Calculated properties

gaseous MgCp(NEt2), name: (cyclopentadienyl)(diethylamido)magnesium
functional: ωB97M-V//ωB97X-D3(BJ)
remark: the ion is at best metastable
proportion of Mg 3s character in the extra electron's orbital in the optimised anion structure: 56 %
fraction of the excess-electron orbital not spanned by the occupied free-atom shells at the anion equilibrium geometry: 32 %
√⟨r²⟩ of the excess-electron orbital at the anion's equilibrium structure: 2.8 angstrom